Computed values

With BLYP, we obtain for Au4Nb3 (#139) a density of states within about 0.2 eV of the Fermi level of 0.756 states/eV per atom.